Simulation summary

gaseous Cr(OH)⁻, quintet, anion of: hydroxochromium
functional: ωB97M-V//ωB97X-D3(BJ)
electronic energy difference E(septet) − E(quintet): 0.42 eV

gaseous MnI2⁺, quintet, cation of: manganese diiodide
functional: B2GP-PLYP-D3(BJ)//ωB97X-D3(BJ)
electronic energy difference E(septet) − E(quintet): 0.14 eV